Computed values

Calculations on MgZn3O4 (Cm) with PBEsol yield an average distance from Zn to its 4 nearest neighbors of 1.978 Å and an average distance from Mg to its 4 nearest neighbors of 1.967 Å.